Computed values

Be5Te3Se2 (space group I-4m2, tetragonal); r2SCAN; average phonon frequency of the Be atoms 451 1/cm; average phonon frequency of the Te atoms 124 1/cm; average phonon frequency of the Se atoms 158 1/cm